| formula | space group | system | functional | remark | result |
|---|---|---|---|---|---|
| non-crystalline Ga<sub>2</sub>O<sub>3</sub> | - | O atom (bonded to 3 Ga; 2.84 Å from the defect) at an O vacancy (charge 0; the missing O was bonded to 3 Ga; nearest metals Ga at 1.4 Å, Ga at 1.5 Å, Ga at 2.3 Å, Ga at 3.3 Å and Ga at 3.3 Å) | DFT (r2SCAN) | such values missed their lab check; a learned potential made the glass | C_Q(¹⁷O) 5.38 MHz; asymmetry parameter of the nuclear quadrupole interaction 0.40 |
| amorphous 1:1:4 indium-gallium-zinc oxide | - | O atom (neighbours Ga at 1.85 Å (which has 4 O), Zn at 1.93 Å (5 O), Zn at 1.93 Å (4 O)), defect-free, quenched sample 5 | DFT (r2SCAN) | not checked against measurements; a learned potential made the glass | initial-state O 1s core-level shift (CLS) from the mean O binding energy in the defect-free film 0.08 eV |
| quartz (silicon(IV) oxide) | No. 154 | N-F pair (N<sub>O</sub>–F<sub>i</sub>), net spin 0 μB at charge 0 and 1 μB at charge -1 | DFT (r2SCAN) | a lower electronic state was found; such energies were too low in their lab check | vertical photoionization energy for electron emission from charge state -1 6.22 eV; vertical optical emission energy, defect to valence band, charge -1 before capture 0.39 eV |
| Mo interstitial in a-ZrSiO<sub>4</sub> | - | charge +4, Fermi level at mid-gap, mean over cells' lowest sites | DFT (r2SCAN) | not checked against measurements; a learned potential made the glass | dissolution energy relative to bulk Mo 1.44 eV; solution energy (atomic Mo reference) -4.17 eV |